Mg3Zn2O5 [R-3m, #166], gallium-for-zinc substitution, 1 in 8 by PBEsol => unit cell dimension a 3.009 Å, unit cell dimension c 36.81 Å, average distance from the dopant site to its 6 nearest neighbors 2.067 Å, relative change in volume per atom 1.277 %
WGeSi [C2/m, #12] by PET-OMAD-S (machine-learned potential) => K0 199 GPa